Computed values

SrCaNb₂O₆ [#121]; GGA-PBEsol (remark: without LO-TO splitting); ω_max(Γ): 739 cm-1
SrMg₂PtGe [#107]; PET-MAD-S 1.6 (machine-learned potential) (remark: without LO-TO splitting); ω_max(Γ): 280 cm-1
ZrTi₄Fe₅ [#123]; MACE-MPA-0 (machine-learned potential) (remark: without LO-TO splitting); ω_max(Γ): 339 cm-1
CsMgInAs₂ [#12]; PET-MAD-S 1.6 (machine-learned potential) (remark: without LO-TO splitting); ω_max(Γ): 293 cm-1
ScVB₄ [#191]; PET-OMAD-S (machine-learned potential) (remark: without LO-TO splitting); ω_max(Γ): 852 cm-1
Pb3SnO6 [R-3]; GGA-PBEsol (remark: without LO-TO splitting); ω_max(Γ): 636 cm-1
Mn₃Co [#139]; MEAM (force field) (remark: without LO-TO splitting); ω_max(Γ): 218 cm-1
ZrPdGe [#11]; GGA-PBEsol (remark: without LO-TO splitting); ω_max(Γ): 256 cm-1